Calculated properties

Task: estimate the bond-order (force field) result for sphalerite-type cadmium(II) selenide (-1.6% uniaxial strain along [001]).
Answer: elastic strain energy 0.855 meV/atom and stress along the uniaxial loading direction (positive for tension) -0.577 GPa

Q: What does PET-OMat-S (machine-learned potential) give for LiI (P63mc) (+3% shear strain between [11-20] and [0001])?
A: The elastic strain energy is 0.450 meV/atom and the shear stress σs is 0.147 GPa.